{"compound": "Y3Pt4Si4(107) surface", "space_group": "Immm, No. 71", "method": "r²SCAN", "WF [eV]": 4.07}
{"compound": "Ru2Ir5", "space_group": "R-3m", "system": "(10-11) surface", "method": "r²SCAN", "WF [eV]": 5.26}
{"compound": "BaW2O6(111) surface", "space_group": "Cmcm, No. 63", "method": "r²SCAN", "WF [eV]": 4.43}
{"compound": "Cu2Au6Ga", "space_group": "P42/mnm", "system": "(100) surface", "method": "r²SCAN", "WF [eV]": 4.62}
{"compound": "Zr4CN3", "space_group": "R-3m", "system": "(01-15) surface", "method": "r²SCAN", "WF [eV]": 2.98}
{"compound": "CoRu(001) surface", "space_group": "Pmma, No. 51", "method": "r²SCAN", "WF [eV]": 4.84}
{"compound": "W2AlSi3", "space_group": "P4mm", "system": "(110) surface", "method": "r²SCAN", "WF [eV]": 4.23}
{"compound": "BaCd11(210) surface", "space_group": "I41/amd, No. 141", "method": "r²SCAN", "WF [eV]": 3.72}